We ran DFT-HSE06 on Cs3MnO4 (I-42m) and found that its density is 4.434 g/cm³, its mean distance to the nearest neighbour is 2.184 Å, its lattice constant a is 7.093 Å, its lattice constant c is 7.707 Å and its mean distance from the Mn site to its 4 nearest neighbours is 1.692 Å.
When Cu2Ta2C (R-3m) is calculated with DFT-r2SCAN, the density is 12.29 g/cm³, the mean distance to the nearest neighbour is 2.282 Å, the lattice constant a is 3.070 Å, the lattice constant c is 24.88 Å and the mean distance from the Cu site to its 13 nearest neighbours is 2.862 Å.
We ran DFT-PBEsol on SnMgCs2S4 (I-42m) and found that its density is 3.858 g/cm³, its mean distance to the nearest neighbour is 2.678 Å, its lattice constant a is 8.251 Å, its lattice constant c is 6.790 Å and its mean distance from the S site to its 2 nearest neighbours is 2.471 Å.
When Ru2SiGe (P3m1) is calculated with DFT-r2SCAN, the density is 9.649 g/cm³, the mean distance to the nearest neighbour is 2.537 Å, the lattice constant a is 4.182 Å and the lattice constant c is 10.32 Å.
We ran DFT-HSE06 on MnNaRbF5 (Pmmm) and found that its density is 3.088 g/cm³, its mean distance to the nearest neighbour is 2.138 Å, its lattice constant a is 4.082 Å, its lattice constant b is 5.494 Å, its lattice constant c is 6.196 Å and its mean distance from the Na site to its 10 nearest neighbours is 2.798 Å.
When SiGe (P3m1) is calculated with DFT-HSE06, the density is 3.924 g/cm³, the mean distance to the nearest neighbour is 2.399 Å, the lattice constant a is 3.916 Å, the lattice constant c is 32.09 Å and the mean distance from the Ge site to its 4 nearest neighbours is 2.401 Å.
When Ti4Zr2NbScAs4 (Amm2) is calculated with DFT-r2SCAN, the density is 6.490 g/cm³, the mean distance to the nearest neighbour is 2.698 Å, the lattice constant a is 5.324 Å, the lattice constant b is 5.320 Å, the lattice constant c is 14.66 Å and the mean distance from the Sc site to its 5 nearest neighbours is 2.760 Å.
When MnLiK2H6 (P-3m1) is calculated with DFT-PBEsol, the density is 1.834 g/cm³, the mean distance to the nearest neighbour is 1.921 Å, the lattice constant a is 5.611 Å, the lattice constant c is 4.854 Å and the mean distance from the K site to its 18 nearest neighbours is 3.127 Å.
When Pb4SO3 (P-43m) is calculated with DFT-r2SCAN, the density is 7.641 g/cm³, the mean distance to the nearest neighbour is 2.488 Å, the lattice constant a is 5.824 Å and the mean distance from the Pb site to its 4 nearest neighbours is 2.533 Å.
We ran DFT-r2SCAN on InNb3C (Cmcm) and found that its density is 8.235 g/cm³, its mean distance to the nearest neighbour is 2.315 Å, its lattice constant a is 3.207 Å, its lattice constant b is 11.51 Å, its lattice constant c is 8.863 Å and its mean distance from the In site to its 8 nearest neighbours is 2.925 Å.
We ran DFT-PBEsol on Pd2Ir7 (P-62m) and found that its density is 20.12 g/cm³, its mean distance to the nearest neighbour is 2.621 Å, its lattice constant a is 7.431 Å, its lattice constant c is 2.689 Å and its mean distance from the Ir site to its first shell of neighbours is 2.738 Å.
When SrSiVSbO8 (P3) is calculated with DFT-PBEsol, the density is 4.453 g/cm³, the mean distance to the nearest neighbour is 1.831 Å, the lattice constant a is 5.083 Å, the lattice constant c is 6.940 Å and the mean distance from the Sb site to its 4 nearest neighbours is 1.883 Å.
When TaHf3SiGe (Ama2) is calculated with DFT-r2SCAN, the density is 12.50 g/cm³, the mean distance to the nearest neighbour is 2.701 Å, the lattice constant a is 9.042 Å, the lattice constant b is 5.213 Å and the lattice constant c is 9.212 Å.
We ran DFT-PBEsol on AlFe6Ge (P-6m2) (spins alternating (0001) planes) and found that its density is 8.099 g/cm³ and its mean distance to the nearest neighbour is 2.457 Å.
When AuInSe2 (R-3m) is calculated with DFT-PBEsol, the density is 9.043 g/cm³, the mean distance to the nearest neighbour is 2.761 Å, the lattice constant a is 3.961 Å, the lattice constant c is 19.04 Å and the mean distance from the Au site to its 6 nearest neighbours is 2.738 Å.
When PtLa4SeS2 (Imma) (Imma order with 62% unlike pairs) is calculated with DFT-r2SCAN, the density is 6.839 g/cm³, the mean distance to the nearest neighbour is 2.964 Å, the lattice constant a is 8.358 Å, the lattice constant b is 12.17 Å and the lattice constant c is 8.531 Å.